Calculated properties

Within HSE06 on r2SCAN geometries, an O atom (bonded to 3 Ga; 3.36 Å from the defect) at an O vacancy holding one H (charge -1; as H on metal; the missing O was bonded to 4 Ga; nearest metals Ga at 1.9 Å, Ga at 2.1 Å, Ga at 2.2 Å, Ga at 2.3 Å and Ga at 3.2 Å) in non-crystalline Ga2O3 (remark: such values missed their lab check; a learned potential made the glass; metals trap two of the electrons, and in HSE06 such forms are almost never as stable as charge +1) is found to have a NQCC C_Q for ¹⁷O of 5.81 MHz.

Sc_Hf at the 180° domain wall on (100) in polar orthorhombic HfO2 (space group Pca2_1) (defect of charge -1 at (0, 0, 0) in paraelectric parent coordinates, one per 51 Å² of wall, tetragonal pattern unreversed, polar layers unshifted) was studied in LDA on r2SCAN+rVV10 geometries (remark: not checked against measurements; the fixed cell favours places midway through a step; uncorrected for its images' field, which can attract the wall), where its E_b to the domain wall (positive if attractive) equals 0.031 eV.